| Crystal | Space group | Case | Theory | Remark | Result | expt. |
|---|---|---|---|---|---|---|
| Sn$_{2}$Si$_{3}$Ge$_{5}$ | Cm, No. 8 | - | hybrid DFT (HSE06) | - | calculated largest gap near E$_{F}$ 0.594 eV; calculated E$_{LUMO}$ − E$_{HOMO}$ 0.594 eV | - |
| SnSi$_{5}$C$_{6}$ | P3m1, No. 156 | - | HSE06@PBE | - | calculated largest gap near E$_{F}$ 1.791 eV; calculated E$_{LUMO}$ − E$_{HOMO}$ 1.791 eV | - |
| Ba$_{2}$AlTaO$_{6}$ | P4/mmm, No. 123 | neutral Ta monovacancy, 40-site supercell | hybrid DFT (HSE06) | - | calculated largest gap near E$_{F}$ 3.377 eV; calculated E$_{LUMO}$ − E$_{HOMO}$ 0.000 eV; M$_{tot}$ per cell 5 μB; highest spin magnetic moment among all atomic sites 0.607 μB | - |
| In$_{5}$AlAs$_{6}$ | Cm, No. 8 | neutral Al self-interstitial, 36-site supercell | r2SCAN+D3(BJ)-ATM | - | calculated largest gap near E$_{F}$ 0.220 eV; calculated E$_{LUMO}$ − E$_{HOMO}$ 0.000 eV | - |
| In5GaP6 | P3m1 | - | revPBE | - | calculated largest gap near E$_{F}$ 0.457 eV; calculated E$_{LUMO}$ − E$_{HOMO}$ 0.457 eV | - |
| 8H-SiC | P63mc | P substituting for C (site 2 of 4), 3.12% P | DFT (r2SCAN) | - | calculated largest gap near E$_{F}$ 1.191 eV; calculated E$_{LUMO}$ − E$_{HOMO}$ 0.000 eV | undoped SiC (8H, P63mc): band gap = 2.86 eV (indirect, exciton gap) |
| Cd$_{5}$S$_{4}$Se | Cm, No. 8 | As substituting for S (site 1 of 4), 1/12 substitution | DFT (r2SCAN) | doubtful: the moment doesn't fit the electron count, so bands are partly filled on this k-mesh | calculated largest gap near E$_{F}$ 0.932 eV; calculated E$_{LUMO}$ − E$_{HOMO}$ 0.000 eV | - |
| Ge$_{3}$N$_{4}$ | I-43d, No. 220 | neutral N self-interstitial, 28-site supercell | hybrid DFT (HSE06) | - | calculated largest gap near E$_{F}$ 1.663 eV; calculated E$_{LUMO}$ − E$_{HOMO}$ 1.663 eV; M$_{tot}$ per cell 1 μB; highest spin magnetic moment among all atomic sites 0.352 μB | - |
| thenardite (Na$_{2}$SO$_{4}$) | Fddd, No. 70 | neutral O self-interstitial, 28-site supercell | HSE06@PBE | - | calculated largest gap near E$_{F}$ 5.867 eV; calculated E$_{LUMO}$ − E$_{HOMO}$ 5.867 eV | - |
| MgPbZr$_{2}$S$_{6}$ | Pm, No. 6 | - | DFT (r2SCAN) | - | calculated largest gap near E$_{F}$ 1.843 eV; calculated E$_{LUMO}$ − E$_{HOMO}$ 1.843 eV | - |
| Hf$_{3}$S$_{4}$Se$_{2}$ | P-3m1, No. 164 | - | PBE+D3(BJ) | - | calculated largest gap near E$_{F}$ 0.489 eV; calculated E$_{LUMO}$ − E$_{HOMO}$ 0.489 eV | - |
| MgSiO$_{3}$ | C2/m, No. 12 | Al substituting for Mg, 1/6 substitution | DFT (PBE) | - | calculated largest gap near E$_{F}$ 3.373 eV; calculated E$_{LUMO}$ − E$_{HOMO}$ 0.000 eV | undoped MgSiO3 (enstatite, Pbca): band gap = 8.8 eV (300 K, normal-incidence specular reflectance) |